Simulation summary

Task: estimate the r²SCAN result for TaNb3Al12 (space group P2/m).
Answer: a-axis lattice constant 5.066 Å, length of lattice vector b 5.422 Å and lattice constant c 9.191 Å

Q: What does mBEEF give for a neutral gallium monovacancy (next to 1 Ga and 3 Se) in ordered In₀.₂₅Ga₀.₇₅Se₀.₇₅S₀.₂₅ (space group #160) (32-atom host supercell, chemical potentials taken from the elemental phases) (remark: doubtful: it includes the strain energy of another functional's geometry)?
A: The ΔEf is 2.95 eV.